{"compound": "ThGe", "space_group": "No. 194", "method": "DFT (r2SCAN)", "heat of formation [eV per atom]": -0.51}
{"compound": "Sm3ReO8", "space_group": "No. 14", "method": "DFT (r2SCAN)", "remark": "4f moments left out", "net magnetization [Bohr magnetons per atom]": 0.00}
{"compound": "AgCu4ZnO8", "space_group": "No. 12", "method": "DFT (r2SCAN)", "mass density [g cm⁻³]": 5.85, "energy relative to competing phases [meV per atom]": 136, "E_coh [eV per atom]": 3.63, "electronic DOS g(EF) [per eV per atom]": 0.31}
{"compound": "stannite-type Cu2ZnSiSe4", "system": "hydrogen at an interstitial site (H_i)", "method": "the study of a defect in DD-RSH-CAM (with r²SCAN's lattice and size correction)", "depth of the defect donor level below the conduction band edge (DD-RSH-CAM functional) [eV]": 1.03, "DD-RSH-CAM acceptor ionisation energy of the defect, measured from the valence band edge [eV]": 1.16, "deepest defect level from the nearest band edge (DD-RSH-CAM) [eV]": 1.03, "DD-RSH-CAM formation energy of H_i⁺ at the VBM referenced to H2 gas [eV]": 1.01}
{"compound": "Sb5Te", "space_group": "No. 12", "method": "r²SCAN+D4", "heat of formation [eV per atom]": 0.02}
{"compound": "RbBa2Sr2Ca2H5S4", "space_group": "No. 139", "method": "a fit to the RPA's screening (on r²SCAN's bands)", "range-separation parameter of the model dielectric function [Å⁻¹]": 1.21}
{"compound": "Th2FeNiSb2", "space_group": "No. 122", "method": "r²SCAN+rVV10", "mass density [g cm⁻³]": 9.96, "energy relative to competing phases [meV per atom]": 191, "E_coh [eV per atom]": 5.31}
{"compound": "Cs3C14", "space_group": "No. 164", "system": "(0001) surface, differently terminated", "method": "r²SCAN+rVV10", "vacuum work function [eV]": 2.20}
{"compound": "LiLa2Ge4", "space_group": "No. 63", "method": "a learned potential, on a structure that the potential relaxed and DFT didn't", "equilibrium volume V0 from ML force field relaxation only (no DFT relaxation) [Å³ per atom]": 22.14, "formation energy from a machine-learning potential on its own relaxed structure without DFT relaxation [eV per atom]": -0.662, "MLIP energy above competing phases (MLIP-relaxed structure, no DFT relaxation) [meV per atom]": 81}
{"compound": "Li7TlGa8Te16", "space_group": "No. 81", "method": "DFT (r2SCAN)", "average volume per atom [Å³ per atom]": 31.4}
{"compound": "SrPdO3", "space_group": "No. 61", "method": "r²SCAN+rVV10", "average surface energy of the equilibrium crystal shape [J/m^2]": 1.00, "Wulff area ratio A_{hkl}/A_total for the dominant form [%]": 47, "equilibrium crystal shape (ECS) flatness": 1.07, "elongation of the Wulff shape": 2.7, "particle sphericity from the Wulff construction": 0.82, "formation energy of a 5 nm nanoparticle [eV per atom]": -1.569}
{"compound": "Zn2TiGeN4", "space_group": "I-4", "method": "DFT (r2SCAN)", "heat of formation [eV per atom]": -0.65}
{"compound": "MgHfAs2", "space_group": "No. 227", "method": "DFT (r2SCAN)", "mass density [g cm⁻³]": 7.17, "E_coh [eV per atom]": 4.40, "electronic DOS g(EF) [per eV per atom]": 0.057}
{"compound": "Ca2Mg2Zn4As2Te3Se2", "space_group": "No. 160", "method": "r²SCAN+rVV10", "heat of formation [eV per atom]": -0.95}
{"compound": "Cs2Au", "space_group": "P42/mnm", "system": "(110) surface, slab: large", "method": "DFT (r2SCAN)", "OH adsorption energy using the regularized-restored SCAN (r²SCAN) functional [eV]": -1.44}
{"compound": "Na2TeO4", "space_group": "No. 60", "method": "DFT (r2SCAN)", "bulk modulus K [GPa]": 73}